Simulation summary

## CoCs2F6Na [Fm-3m]
PET-OMat-S (machine-learned potential) results
incompressibility: 36 GPa

## ordered W0.5Mo0.5 [Cmme], -0.75% equibiaxial strain in (001)
PW91 results
electronic density of states near the Fermi level (within about 0.2 eV): 0.557 states/eV per atom
average Fermi velocity: 7.393 10⁵ m/s

## Co3Fe2Ni3 [R-3m]
EAM (force field) results
remark: without LO-TO splitting
highest optical phonon frequency at Γ: 281 cm⁻¹

## BaTaTe3 [P6_3/mmc], P = 1.5 GPa
LDA results
electronic density of states near the Fermi level (within about 0.2 eV): 0.443 states/eV per atom

## BrClCsIPb [Pmmm]
PBE results
harmonic mean of the directional hole effective masses: 0.185 m_0

## cubic Cl6K2Sn, +1.5% equibiaxial strain in (001)
PET-MAD-S 1.6 (machine-learned potential) results
lowest zone-center optical phonon frequency (negative if imaginary): -43.64 cm⁻¹

## Sc2InAlN4 [C2/m]
PBE results
formation energy per atom: -1.08 eV/atom

## Pb2NiNb2O8 [P21/m]
r2SCAN results
largest atomic spin magnetic moment: 1.650 μ_B